* VNbO$_{4}$ [P2$_{1}$/c, No. 14], neutral Nb vacancy, 36-atom cell: DFT (r2SCAN) density of states within about 0.4 eV of the Fermi level 0.236 states/eV per atom, spin polarisation near the Fermi level 98.51 %, net spin moment of the cell 7 μB, largest spin moment on one atom 1.260 μB
* θ-CuGa$_{2}$ [P4/mmm, No. 123], neutral Cu-on-Ga antisite, 24-atom cell: DFT (PBE) density of states within about 0.4 eV of the Fermi level 0.282 states/eV per atom
* alpha-WP$_{2}$, substitutional Se impurity at the P site (8-fold site), 1 in 24: MS2 density of states within about 0.4 eV of the Fermi level 0.315 states/eV per atom
* Ta$_{2}$NbGe$_{6}$ [C222, No. 21]: SCAN density of states within about 0.4 eV of the Fermi level 0.335 states/eV per atom
* Ba2TaSnO6 [P4/mmm]: DFT (PBE) (remark: doubtful) density of states within about 0.4 eV of the Fermi level 0.132 states/eV per atom
* MoSi2-type Hf2Cu [I4/mmm]: DFT (r2SCAN) density of states within about 0.4 eV of the Fermi level 0.525 states/eV per atom
* lautite (CuAsS): DFT (r2SCAN) density of states within about 0.4 eV of the Fermi level 0.072 states/eV per atom
* CrGe$_{2}$S$_{3}$ [Immm, No. 71]: DFT (r2SCAN) density of states within about 0.4 eV of the Fermi level 0.252 states/eV per atom, spin polarisation near the Fermi level 98.53 %, largest spin moment on one atom 3.777 μB
* Mg$_{2}$AgZn [Fm-3m, No. 225], substitutional Cu impurity at the Ag site, 1 in 8: DFT (PBEsol) density of states within about 0.4 eV of the Fermi level 0.284 states/eV per atom
* SnPtSSe$_{3}$ [P3m1, No. 156], neutral Sn-on-Pt antisite, 24-atom cell: vdW-DF-cx density of states within about 0.4 eV of the Fermi level 0.148 states/eV per atom
* Si$_{3}$C [P-4m2, No. 115], substitutional Al impurity at the Si site (next to 4 Si), 8.33% Al: DFT (r2SCAN) density of states within about 0.4 eV of the Fermi level 0.163 states/eV per atom
* AuMgPt$_{4}$ [Pm, No. 6]: DFT (LDA) (remark: doubtful) density of states within about 0.4 eV of the Fermi level 0.710 states/eV per atom